Cd2Al5(100) surface (I4/mmm) (4.4 Å film) was studied in PW91 (remark: doubtful), where its N(E) within ~0.2 eV of E_F equals 0.468 states/eV per atom.
Within PBEsol, a film with its surfaces parallel to the (111) planes of MgZr3 (about 10 Å thick, with Ti for the outermost Mg) is found to have a N(E) within ~0.2 eV of E_F of 1.478 states/eV per atom, a spin polarization near the Fermi level of 1.17 % and a maximum site-projected spin moment of 0.070 μ_B.
MnP-type CrP(001) surface (Pnma) (8.8 Å film) was studied in r2SCAN (remark: doubtful), where its N(E) within ~0.2 eV of E_F equals 1.068 states/eV per atom.
A film with its surfaces parallel to the (001) planes of MnP (about 9 Å thick, with Te for the outermost P) was studied in PBE, where its N(E) within ~0.2 eV of E_F equals 0.624 states/eV per atom, its spin polarization near the Fermi level equals -45.69 % and its maximum site-projected spin moment equals 2.454 μ_B.
Within LDA, B27 TiSi(100) surface (9.6 Å film) is found to have a N(E) within ~0.2 eV of E_F of 0.552 states/eV per atom.
A film with its surfaces parallel to the (111) planes of Au (about 7 Å thick) was studied in PBE, where its N(E) within ~0.2 eV of E_F equals 0.277 states/eV per atom.
RuIr (P-6m2) was studied in LDA, where its N(E) within ~0.2 eV of E_F equals 0.915 states/eV per atom and its ⟨v_F⟩ equals 5.311 10⁵ m/s.
FePt2Ni (Pmmm) was studied in RPBE, where its N(E) within ~0.2 eV of E_F equals 0.990 states/eV per atom, its ⟨v_F⟩ equals 3.261 10⁵ m/s, its spin polarization near the Fermi level equals -45.76 % and its maximum site-projected spin moment equals 3.066 μ_B.
Within LDA, the (110) surface of Mn (Fm-3m) (13.5 Å film) (remark: doubtful) is found to have a N(E) within ~0.2 eV of E_F of 1.447 states/eV per atom.
WRuN(100) surface (P4/nmm) (7.1 Å film) was studied in r2SCAN, where its N(E) within ~0.2 eV of E_F equals 0.596 states/eV per atom.
Within LDA, a 2D sheet of MnPSe3 (C2/m) (2 layers) is found to have a N(E) within ~0.2 eV of E_F of 0.365 states/eV per atom, a spin polarization near the Fermi level of 43.43 % and a maximum site-projected spin moment of 4.436 μ_B.
Within PBEsol, the (11-20) surface of EuGe2-type CaSi2 (P-3m1) (9.7 Å film) is found to have a N(E) within ~0.2 eV of E_F of 0.270 states/eV per atom.
Within LDA, FeNiB2(010) surface (Pmn21) (15.3 Å film) (remark: doubtful) is found to have a N(E) within ~0.2 eV of E_F of 0.546 states/eV per atom.
Within PBEsol, RhCo4(010) surface (Immm) (5.2 Å film) is found to have a N(E) within ~0.2 eV of E_F of 1.668 states/eV per atom, a spin polarization near the Fermi level of -64.71 % and a maximum site-projected spin moment of 1.859 μ_B.
The (010) surface of W3Mo2 (Fmmm) (6.7 Å film) was studied in RPBE, where its N(E) within ~0.2 eV of E_F equals 0.937 states/eV per atom.
WTiO4(100) surface (Pmma) (7.9 Å film) was studied in optB86b-vdW+U, where its N(E) within ~0.2 eV of E_F equals 0.225 states/eV per atom.
Within PBE, MnSb(11-20) surface (P63/mmc) (6.0 Å film) is found to have a N(E) within ~0.2 eV of E_F of 0.644 states/eV per atom, a spin polarization near the Fermi level of 17.61 % and a maximum site-projected spin moment of 3.660 μ_B.
RhCo(11-20) surface (P-6m2) (4.0 Å film) was studied in PBE, where its N(E) within ~0.2 eV of E_F equals 1.351 states/eV per atom, its spin polarization near the Fermi level equals -21.19 % and its maximum site-projected spin moment equals 2.048 μ_B.
W2Ag(001) surface (Fmmm) (13.9 Å film) was studied in r²SCAN+rVV10, where its N(E) within ~0.2 eV of E_F equals 0.767 states/eV per atom.
Lu2InAl2As (Amm2) was studied in PBE, where its N(E) within ~0.2 eV of E_F equals 0.303 states/eV per atom, its Voigt–Reuss–Hill shear modulus equals 35.90 GPa and its E_Hill equals 92.36 GPa.
Within PBE, NiFe(11-20) surface (P-6m2) (5.0 Å film) is found to have a N(E) within ~0.2 eV of E_F of 1.040 states/eV per atom, a spin polarization near the Fermi level of -63.80 % and a maximum site-projected spin moment of 2.968 μ_B.
Within PBEsol, Ni2GeSi(010) surface (P21/m) (6.8 Å film) is found to have a N(E) within ~0.2 eV of E_F of 0.442 states/eV per atom.
Within PBEsol, NiSi (Pmmn) is found to have a N(E) within ~0.2 eV of E_F of 0.272 states/eV per atom and a ⟨v_F⟩ of 5.797 10⁵ m/s.
Within PBE, CsCl-type VFe(110) surface (12.2 Å film) (remark: doubtful) is found to have a N(E) within ~0.2 eV of E_F of 1.155 states/eV per atom, a spin polarization near the Fermi level of 36.28 % and a maximum site-projected spin moment of 1.115 μ_B.
Within LDA, fcc Sn(001) surface (9.5 Å film) is found to have a N(E) within ~0.2 eV of E_F of 0.506 states/eV per atom.
The (001) surface of β-WB (Cmcm) (7.8 Å film) was studied in PBE, where its N(E) within ~0.2 eV of E_F equals 0.609 states/eV per atom.
Within PBEsol, Heusler LiAg2In(110) surface (9.4 Å film) is found to have a N(E) within ~0.2 eV of E_F of 0.333 states/eV per atom.
Within r2SCAN, HfZrNbN3(110) surface (I4mm) (8.9 Å film) is found to have a N(E) within ~0.2 eV of E_F of 0.320 states/eV per atom.
Within r2SCAN, PtSn4(110) surface (Ccce) (8.4 Å film) is found to have a N(E) within ~0.2 eV of E_F of 0.455 states/eV per atom.
PdNiAlBi (Pmn21) was studied in PBE, where its N(E) within ~0.2 eV of E_F equals 0.507 states/eV per atom.
HfMoP (P-62m) was studied in PBEsol (remark: doubtful: the k-mesh, or the interpolation on it, may be too coarse), where its N(E) within ~0.2 eV of E_F equals 0.392 states/eV per atom.
A 2D sheet of TiSnS4 (Cm) (3 layers) was studied in LDA (remark: doubtful), where its N(E) within ~0.2 eV of E_F equals 0.196 states/eV per atom.